ZnFeP2O7 (#2) / HSE06 / magnitude of the largest Fe magnetic moment within atomic spheres 3.39 μB
CuAu3Ga (#2) / r²SCAN / C45 5.0 GPa / C46 -0.8 GPa / C56 1.0 GPa
BaLaAgS3 (Pnma) / r²SCAN+rVV10 / electron effective mass 1.10 m_0
MnSiO3 (#60) / r²SCAN+U / mh* along b 8.9 m_0 / mh* (∥ a) 9.9 m_0 / m*h,∥c 17 m_0